Computed values

| compound | space group | case | functional | remark | ΔP_min, lowest principal value of the transition-state elastic dipole tensor less the orientational average of the ground-state one (P > 0 for expansion) [eV] | middle eigenvalue of ΔP = P_saddle − ⟨P_ground state⟩, with ⟨ ⟩ the average over orientations (positive for lattice expansion) [eV] | ΔP_max, largest principal elastic dipole of the transition state after subtracting the orientation-averaged ground-state dipole (positive for dilatation of the crystal) [eV] |
|---|---|---|---|---|---|---|---|
| bixbyite In2O3 | Ia-3 | B migration by the interstitial mechanism, path: the lowest for long-range travel, charge +3 | DFT (PBEsol) | a rival form or path lies close; not checked against measurements | -10.4 | -0.6 | 4.6 |